Computed values

ordered CdHf0.5Ti0.5O3 (R3, No. 146) by r²SCAN -> formation energy -2.65 eV/atom
CoLaSiH (P4/nmm, No. 129) by r²SCAN -> formation energy -0.70 eV/atom
OsTh3As2 (P4/nmm, No. 129) by r²SCAN -> volume 26.6 Å³/atom
LaMoO3 (Pnma), element: Mo by PBEsol+U+V (U and V by linear response) -> largest moment of an atom by PBEsol+U+V 1.65 μB
Ga2B3P5O20 (P1, No. 1) by r²SCAN -> net magnetic moment 0.00 μB/atom
AlHg3Cl4 (P-1, No. 2) by r²SCAN+D4 -> calculated least direct gap 0.66 eV
HfSrTeO6 (P312, No. 149) by HSE -> calculated least direct gap 4.84 eV, density 6.11 g/cm³
silver metaphosphate (R3, No. 146) by GGA-PBE -> calculated least direct gap 3.74 eV
Na3FeO4 (Pmn21) by r²SCAN+U -> density 2.74 g/cm³
Co6Fe6Sc (R-3m, No. 166) by r²SCAN -> density 7.81 g/cm³, energy above competing phases 58 meV/atom, cohesive energy 4.82 eV/atom, states at Fermi level 0.39 per eV per atom
strontium fluoroiodide (R-3m, No. 166) by rev-vdW-DF2 -> net magnetic moment 0.00 μB/atom
Pd2Cu3O5 (P42/m, No. 84) by r²SCAN -> largest altermagnetic splitting 0.37 eV, mean altermagnetic splitting 0.066 eV, lead of the best altermagnetic order over the best other 3.9 meV per magnetic atom
ScBiBa2O6 (Fm-3m, No. 225) by r²SCAN, harmonic -> lowest optical phonon at Γ (negative if imaginary) by r2SCAN 35 cm⁻¹, highest phonon at Γ without the LO shift by r2SCAN 713 cm⁻¹, lowest phonon among the waves that double the cell (negative if imaginary) by r2SCAN 82 cm⁻¹, most imaginary phonon (negative, or 0 if there is none) by r2SCAN 0 cm⁻¹, top of the phonon spectrum by r2SCAN 713 cm⁻¹, mean phonon frequency by r2SCAN 276 cm⁻¹
Rb5S2Cl (P21/c, No. 14) by r²SCAN+rVV10 -> formation energy -1.46 eV/atom
MgCd2Pb (P4/mmm) by r²SCAN -> formation energy 0.00 eV/atom
LuNaCs2Cl6 (R-3m, No. 166) by HSE -> calculated least direct gap 6.86 eV